A15 Ta3Si (Pm-3n): theory against experiment

Band gap
- experiment: 0 eV (A15, a metal, no gap)
- calculated, LAK: 0.00 eV
- calculated, DFT-PBE: 0.00 eV
- calculated, DFT-PBEsol: 0.00 eV
- calculated, TM: 0.00 eV
- calculated, WC: 0.00 eV
- calculated, DFT (LDA): 0.00 eV
- calculated, DFT (r2SCAN): 0.00 eV
- calculated, BLYP: 0.00 eV
- calculated, hybrid DFT (HSE06): 0.00 eV
- calculated, AM05: 0.00 eV
- calculated, r²SCAN+D3(BJ)-ATM+SOC: 0.00 eV
- calculated, MS1: 0.00 eV
- calculated, optB88-vdW: 0.00 eV
- calculated, SCAN: 0.00 eV